Computed values

Ta2Ni7 [C2/m] | r²SCAN | field gradient Vzz (Ta) -5.79 ×10²¹ V/m² | field gradient's asymmetry (Ta) 0.95 | quadrupole coupling size (Ta) 444 MHz | highest NQR line (Ta) 85.9 MHz
hafnium oxysulfide [P4/nmm, #129] | r²SCAN | quadrupole coupling size (O) 1.31 MHz | highest NQR line (O) 0.392 MHz | field gradient Vzz (S) -0.89 ×10²¹ V/m² | field gradient's asymmetry (S) 0.00 | quadrupole coupling size (S) 1.49 MHz | highest NQR line (S) 0.747 MHz
NiRhGa2 [P4/mmm, #123] | r²SCAN | mean Bader charge (Ni) -0.23 e | mean Bader charge (Rh) -0.75 e | mean Bader charge (Ga) 0.49 e
Sc2TaPt9 [P4/mmm, #123] | r²SCAN (remark: metallic, and in good metals electrons carry most of the heat) | bulk over shear modulus 2.19 | longitudinal sound speed 4.62 km/s | transverse sound speed 2.46 km/s | mean sound speed 2.75 km/s | Debye temperature 327 K | minimum lattice thermal conductivity 0.85 W/(m K)
platinum(II) nitrate [P2_1/c, #14] | HSE06 | calculated band gap 3.59 eV
Ca8N4S [F-43m, #216] | r²SCAN | bulk over shear modulus 3.40 | longitudinal sound speed 5.71 km/s | transverse sound speed 2.63 km/s | mean sound speed 2.96 km/s | Debye temperature 312 K | minimum lattice thermal conductivity 0.77 W/(m K)
Y2RuIrGe2 [Pmc2_1, #26] | r²SCAN | mean interband ε2 from 800 to 2500 nm 27
LiY2AlO [P4/mmm] | r²SCAN | states at the Fermi level 0.16 per eV per atom
C2H5AgN2O5 [P21] | r2SCAN+rVV10 | energy above hull 376 meV/atom | cohesive energy 4.15 eV/atom | density 2.99 g/cm³
calcium uranate [R-3m, #166] | HSE06 | calculated least direct gap 4.13 eV | calculated band gap with spin-orbit coupling 3.61 eV | calculated least direct gap with spin-orbit coupling 3.90 eV
RuAl12 [Im-3, #204], ruthenium-99 Mössbauer spectra | r²SCAN | isomer shift against Ru metal (Ru) -0.40 mm/s | quadrupole coupling (Ru) 0.00 mm/s
Ga6AlSn [P4/mmm, #123] | r²SCAN | formation energy 0.17 eV per atom